Simulation summary

| crystal | space group | system | method | remark | result |
|---|---|---|---|---|---|
| Al$_8$P$_2$As$_4$BiSb | I$\bar{4}$2m | - | r²SCAN | doubtful | hole eff. mass (directional harmonic avg.) 0.375 m₀ |
| C$_6$H$_{10}$O$_6$ | C2 | - | GW (G₀W₀@HSE06) | - | calculated E$_{gap}$ 8.7 eV |
| LaIrGa$_2$ | Cmcm | - | GGA-PBEsol | - | K$_0$ 104 GPa |
| monoclinic AlNbO$_4$ | - | uniaxial strain ∥ [010]: -0.75% | WC | doubtful | hole eff. mass (directional harmonic avg.) 2.901 m₀ |